Calculated properties

compound	symmetry	theory	signed birefringence (n_ε − n_ω)
Cd3PbF8	Pm-3m	PBEsol	0.000
Li8SeS3	No. 221	PBEsol	0.000
CdPb3F8	Pm-3m	PBEsol	0.000
SrPbW2O8	No. 82	PBEsol	-0.031
SrCa3Te4	No. 221	PBEsol	0.000
Rb3KF4	No. 221	PBEsol	0.000